a neutral Y atom interacting with a neutral Rh atom in vacuum (lowest electronic state found) was studied in scalar-relativistic r2SCAN, where its energy gap between the two lowest electronic configurations found at 0.3 Å equals 0.53 eV, its energy gap between the two lowest electronic configurations found at 0.35 Å equals 0.12 eV, its energy gap between the two lowest electronic configurations found at 0.4 Å equals 0.49 eV, its energy gap between the two lowest electronic configurations found at 0.45 Å equals 0.04 eV, its energy gap between the two lowest electronic configurations found at 0.5 Å equals 0.05 eV and its energy gap between the two lowest electronic configurations found at 0.6 Å equals 0.39 eV.